An O atom (bonded to 1 In and 2 Ga; 3.37 Å from the defect) at an O vacancy (charge +2; the missing O was bonded to 3 Ga; nearest metals Ga at 2.2 Å, Ga at 2.3 Å, Ga at 2.3 Å, Ga at 3.4 Å and In at 3.4 Å) in amorphous In-Ga oxide (In:Ga = 1:5) was studied in HSE06 on r²SCAN geometries (remark: such values missed their lab check; a learned potential made the glass; the sign means little, as η is near 1), where its quadrupole coupling C_Q of ¹⁷O equals -5.65 MHz. An O atom (bonded to 2 In and 1 Ga; 3.32 Å from the defect) at an O vacancy with one H 3.7 Å away (charge -1; as H on metal; the missing O was bonded to 1 In and 2 Ga; the metals nearest to the vacant site are In at 1.5 Å, In at 2.0 Å, In at 2.4 Å, In at 3.3 Å and Ga at 3.3 Å) in amorphous oxide of In and Ga in the atomic ratio 1:1 was studied in DFT (r2SCAN) (remark: such values missed their lab check; a learned potential made the glass; it may ionize in a larger cell; metals trap two of the electrons, and in HSE06 such forms are almost never as stable as charge +1), where its quadrupole coupling C_Q of ¹⁷O equals 5.66 MHz and its field-gradient asymmetry η equals 0.14. An O atom (bonded to 3 Ga at 1.82 to 1.99 Å) in amorphous phase of In-Ga-Zn-O with 1:4:1 cation stoichiometry (quenched, defect-free, sample ID 7) was studied in DFT (r2SCAN) (remark: such values missed their lab check; a learned potential made the glass), where its quadrupole coupling C_Q of ¹⁷O equals 3.93 MHz and its field-gradient asymmetry η equals 0.42. Within LAK on r²SCAN geometries, an O atom (bonded to 3 Ga; 2.38 Å from the defect) at interstitial H (charge -1; as H on metal; nearest metals Ga at 1.7 Å, Ga at 1.9 Å, Ga at 2.8 Å, Ga at 3.2 Å and Ga at 3.3 Å) in amorphous Ga2O3 (remark: such values missed their lab check; a learned potential made the glass; usually not the lowest form at this charge) is found to have a quadrupole coupling C_Q of ¹⁷O of 5.36 MHz. Within DFT (r2SCAN), an O atom (bonded to 3 In; 3.51 Å from the defect) at interstitial H (charge -1; as a hydroxyl; nearest metals In at 2.5 Å, Ga at 2.6 Å, In at 2.6 Å, In at 2.7 Å and In at 3.3 Å) in amorphous oxide of In and Ga in the atomic ratio 2:1 (remark: such values missed their lab check; a learned potential made the glass; metals trap two of the electrons, and in HSE06 such forms are almost never as stable as charge +1) is found to have a quadrupole coupling C_Q of ¹⁷O of 4.32 MHz and a field-gradient asymmetry η of 0.39. Within LAK on r²SCAN geometries, an O atom (bonded to 2 Ga and 1 Zn; 2.87 Å from the defect) at an O vacancy holding one H (charge -1; as H on metal; the missing O was bonded to 1 Ga and 3 Zn; nearest metals Ga at 1.8 Å, Zn at 2.1 Å, Zn at 2.2 Å, Zn at 2.8 Å and Zn at 3.2 Å) in amorphous oxide of Ga and Zn in the atomic ratio 1:2 (remark: such values missed their lab check; a learned potential made the glass; metals trap two of the electrons, and in HSE06 such forms are almost never as stable as charge +1) is found to have a quadrupole coupling C_Q of ¹⁷O of -3.96 MHz. An O atom (bonded to 1 In, 1 Ga and 1 Zn at 1.86 to 2.08 Å) in amorphous phase of In-Ga-Zn-O with 1:3:2 cation stoichiometry (quenched, defect-free, sample ID 6) was studied in DFT (r2SCAN) (remark: such values missed their lab check; a learned potential made the glass), where its quadrupole coupling C_Q of ¹⁷O equals 6.60 MHz and its field-gradient asymmetry η equals 0.28. Within LAK on r²SCAN geometries, an O atom (bonded to 2 Ga and 1 Zn; to 2 Ga and 2 Zn without the defect; 2.68 Å from the defect) at an O vacancy holding one H (charge +1; as H on metal; the missing O was bonded to 1 Ga and 2 Zn; nearest metals Zn at 1.7 Å, Zn at 1.8 Å, Ga at 2.9 Å, Zn at 3.0 Å and Zn at 3.5 Å) in amorphous oxide of Ga and Zn in the atomic ratio 1:5 (remark: such values missed their lab check; a learned potential made the glass) is found to have a quadrupole coupling C_Q of ¹⁷O of 4.23 MHz. Within DFT (r2SCAN), an O atom (bonded to 2 Ga and 1 Zn; 2.99 Å from the defect) at interstitial H (charge -1; as H on metal; nearest metals Ga at 1.6 Å, Zn at 2.5 Å, Zn at 3.0 Å, Zn at 3.1 Å and Zn at 3.2 Å) in amorphous oxide of Ga and Zn in the atomic ratio 2:1 (remark: such values missed their lab check; a learned potential made the glass; usually not the lowest form at this charge) is found to have a quadrupole coupling C_Q of ¹⁷O of 5.80 MHz and a field-gradient asymmetry η of 0.54. An O atom (bonded to 3 Ga at 1.84 to 1.88 Å) in amorphous phase of In-Ga-Zn-O with 3:2:1 cation stoichiometry (quenched, defect-free, sample ID 6) was studied in HSE06 on r²SCAN geometries (remark: such values missed their lab check; a learned potential made the glass), where its quadrupole coupling C_Q of ¹⁷O equals 6.41 MHz. An O atom (bonded to 3 Ga; 2.67 Å from the defect) at an O vacancy holding one H (charge +1; as H on metal; the missing O was bonded to 1 In and 2 Ga; nearest metals Ga at 1.8 Å, In at 1.9 Å, Ga at 2.8 Å, Ga at 3.3 Å and Ga at 3.4 Å) in amorphous phase of In-Ga-Zn-O with 2:3:1 cation stoichiometry was studied in HSE06 on r²SCAN geometries (remark: such values missed their lab check; a learned potential made the glass; the sign means little, as η is near 1), where its quadrupole coupling C_Q of ¹⁷O equals 3.07 MHz. Within HSE06 on r²SCAN geometries, an O atom (bonded to 4 In; 3.87 Å from the defect) at an O vacancy holding one H (charge -1; as H on metal; the missing O was bonded to 3 In and 1 Zn; nearest metals In at 2.0 Å, Zn at 2.4 Å, In at 2.4 Å, In at 2.5 Å and Zn at 2.9 Å) in amorphous phase of In-Ga-Zn-O with 2:1:3 cation stoichiometry (remark: such values missed their lab check; a learned potential made the glass; metals trap two of the electrons, and in HSE06 such forms are almost never as stable as charge +1; includes a lasting rearrangement of the glass) is found to have a quadrupole coupling C_Q of ¹⁷O of -2.18 MHz.